a free-standing (101) slab of polar orthorhombic (Pca21) ZrO₂ with 5 cation layers (polar along c, both faces bare) was studied in one-shot HSE06 on r2SCAN+rVV10 orbitals and geometries (remark: this method missed its lab check; it may have no barrier to the lower form; only metastable; the k-mesh can miss a band edge), where its ionization energy from the bulk VBM at the positive polar surface equals 6.53 eV and its E_vac − E_VBM(bulk) at the negative polar surface equals 7.92 eV.